Simulation summary

compound  space group  system  method  result
MoRu$_7$  #187  (0001)-oriented surface  DFT (r2SCAN)  ΔE_H$_2$O* (r2SCAN) -0.72 eV; ΔE_NH$_3$* (r2SCAN) -1.12 eV; adsorption energy of H$_2$O relative to that of NH$_3$ at the r²SCAN level 0.395 eV
Ba$_2$Pd$_3$  #63  -  DFT (r2SCAN)  volume 27.8 Å^3/atom
Au$_7$Hg  #225  -  r2SCAN+rVV10  bulk modulus K 154 GPa
BiGaO$_3$  #161  (0001)-oriented surface  r2SCAN+rVV10  γ$_{surf}$ 1.25 J/m2